DFT results

With optPBE-vdW, we obtain for Ni on the Pd site in L21 InPd₂Sc (1 in 16) a density of states within about 0.4 eV of the Fermi energy of 0.565 states/eV per atom. Calculations on the (100) surface plane of americium(III) oxychloride (AmOCl) (P4/nmm) (9.9 Å film) with DFT (PBEsol) yield a maximum local spin moment of 5.370 Bohr magnetons. Calculations on Zn on the Si site in thortveitite-type indium pyrosilicate (1 in 8) with DFT (r2SCAN) yield a lattice parameter a of 6.627 Å, a unit-cell edge length b of 8.730 Å, a unit cell dimension c of 4.756 Å, an average distance from the dopant site to its 4 nearest neighbors of 1.862 Å and a change in average atomic volume of 1.607 %. Calculations on a neutral Se monovacancy in Y₈As₄PSe₃ (R-3m) (32-atom cell, from the pure elements) with DFT (r2SCAN) yield a defect formation energy of 4.74 eV. With DFT (PBEsol), we obtain for a neutral Sb interstitial in Nb4GeC2Sb (P-6m2) (32-atom cell, from the pure elements) (remark: doubtful) a defect formation energy of 3.79 eV. Calculations on Mo on the Ti site (14-fold site) in intermetallic Ti₁₀Sn₇ (P-31m) (1 in 20) with optB88-vdW (remark: doubtful: it includes the strain energy of another functional's geometry) yield a substitution energy E_sub of 0.70 eV. Calculations on Ag6Cu5Al (Amm2) with DFT-LDA yield a density of states within about 0.4 eV of the Fermi energy of 0.317 states/eV per atom. With r2SCAN+SOC, we obtain for a neutral Ge self-interstitial in strontium ruthenium germanide (SrRuGe₃) (P6₃/mmc) (30-atom cell) (remark: doubtful: the average over energy may be far from the value at the Fermi level itself, and can even change the other way) a density of states within about 0.4 eV of the Fermi energy of 0.220 states/eV per atom. Calculations on lithium zinc gallium selenide (LiZn₂GaSe₄) (I-42m) with DFT (r2SCAN) yield an incompressibility of 53 GPa. With DFT (r2SCAN), we obtain for Cu₂GeO₃ (Cc) a hole conductivity effective mass (directional harmonic mean) of 3.553 mₑ. Calculations on platinum palladium nickel silicide (PtPdNi₂Si₂) (P4mm) with PET-OMat-S (machine-learned potential) yield an incompressibility of 194 GPa. Calculations on lead tin telluride (Pb₅Sn₃Te₈) (Cmmm) with PBE0 yield a computed maximum bandgap in the neighbourhood of the Fermi energy of 0.953 eV and a computed energy gap between occupied and unoccupied states of 0.953 eV. With hybrid DFT (HSE06), we obtain for a neutral vanadium monovacancy (site 1 of 2) in intermetallic V₄Mo₅ (C2/m) (36-atom cell) a density of states within about 0.4 eV of the Fermi energy of 0.598 states/eV per atom. With DFT (PBEsol), we obtain for MnFe2Ni2 (R-3m) a wavenumber of the lowest-lying optical phonon at the Brillouin zone centre (negative if imaginary) of 187.2 cm^-1. With hybrid DFT (HSE06), we obtain for Sc7TaPt2Pd4Zn2 (Cm) (close pair) (remark: doubtful: it includes the strain energy of another functional's geometry) an energy change ΔE on forming the pair from isolated defects of -0.159 eV. With DFT (PBEsol), we obtain for calcium cobalt arsenide (CaCo₄As₂) (P4₂/mnm) a transverse wave speed c_T in a polycrystalline solid of 3.388 km s⁻¹ and a θ_D^el of 474.4 K.